{"compound": "tistarite (titanium sesquioxide)", "system": "Fe_Ti, 1 in 16", "method": "r2SCAN", "lattice constant a [Å]": 5.088, "lattice constant c [Å]": 13.78, "mean distance from the doped site to its 6 nearest neighbours [Å]": 2.091, "change in volume per atom [%]": -0.159}
{"compound": "calcium titanate-type magnesium aluminum oxide", "system": "Pd_Al, 1 in 12", "method": "HSE06", "lattice constant a [Å]": 2.801, "lattice constant b [Å]": 9.236, "lattice constant c [Å]": 9.377, "mean distance from the doped site to its 6 nearest neighbours [Å]": 2.050, "change in volume per atom [%]": 2.106}